Formula	Symmetry	System	Method	Result	experiment
Co2PtPdSi2	P4mm	-	DFT-HSE06	lowest optical phonon at the zone centre (negative if imaginary) 107.5 cm⁻¹	-
Y2ZrIn2	Immm	-	DFT-PBEsol	lowest optical phonon at the zone centre (negative if imaginary) 38.57 cm⁻¹; electron-phonon coupling constant λ 0.452; electrons' mean free path at 300 K 2.817 nm	-
post-perovskite MgSiO₃	-	-	MACE-MPA-0 (machine-learned potential)	lowest optical phonon at the zone centre (negative if imaginary) 194.3 cm⁻¹	-
rhombohedral ordered SnS₀.₂Se₀.₆Te₀.₂	R3m, rhombohedral	under uniaxial strain of +0.75% in the [0001] direction	DFT-PBEsol	lowest optical phonon at the zone centre (negative if imaginary) 24.17 cm⁻¹	-
triclinic Na₂YCuI₅Br	P1, triclinic	-	DFT-PBEsol	lowest optical phonon at the zone centre (negative if imaginary) 28.29 cm⁻¹; mean electronic relative permittivity 4.074; long-wavelength refractive index (mean over directions) 2.018	-
monoclinic ordered Mg₀.₂₅Hg₀.₇₅S₀.₂₅Se₀.₅Te₀.₂₅	Cm, monoclinic	(100) plane strained biaxially by +2.4%	DFT-PBEsol	lowest optical phonon at the zone centre (negative if imaginary) 24.63 cm⁻¹	-
tetragonal Ca₃Pt₄Zn	I4/mmm, tetragonal	-	PET-OMAD-S (machine-learned potential)	lowest optical phonon at the zone centre (negative if imaginary) 58.77 cm⁻¹	-
CaGa2O4	Cmcm	-	r2SCAN+D3(BJ)-ATM	lowest optical phonon at the zone centre (negative if imaginary) 24.33 cm⁻¹; mean electronic relative permittivity 4.040; long-wavelength refractive index (mean over directions) 2.010	CaGa2O4 (phase not stated): refractive index = 1.778 (at 589 nm, greatest principal value)
CuIn	P63/mmc	+3% uniaxial strain along [1-100], other dimensions held	MACE-MPA-0 (machine-learned potential)	lowest optical phonon at the zone centre (negative if imaginary) 84.78 cm⁻¹	-
tetragonal ordered Mg₀.₂Zn₀.₈S₀.₂Se₀.₈	I4̄m2, tetragonal	lattice fixed to that of CdZn₄SSe₄	PET-OMAD-S+D3(BJ) (machine-learned potential)	lowest optical phonon at the zone centre (negative if imaginary) 44.72 cm⁻¹	-
orthorhombic NaBiZr₂O₆	Imm2, orthorhombic	-	DFT-PBEsol	lowest optical phonon at the zone centre (negative if imaginary) -33.75 cm⁻¹; mean electronic relative permittivity 5.556; long-wavelength refractive index (mean over directions) 2.357	-
rhombohedral BeZn₃S₃Se	R3m, rhombohedral	-	DFT-r2SCAN	lowest optical phonon at the zone centre (negative if imaginary) 89.72 cm⁻¹; lattice thermal conductivity along the c axis at 300 K 16.86 W/(m K)	-